Calculated properties

[PBEsol on HSE06 geometries] c-Si, nearest-neighbor Fᵢ–C_Si pair, charge 0, spin 1/2, about Cs symmetry, nucleus: Si with 4 Si at 2.35 to 2.39 Å, 5.14 Å from the atom with the most spin (remark: this charge is never the stable one; probably depends on the cell's size; the isotropic part lacks core polarization): isotropic HFCC of ²⁹Si = -43.3 MHz, ²⁹Si anisotropic hyperfine parameter b (with A∥ = a + 2b) = -1.46 MHz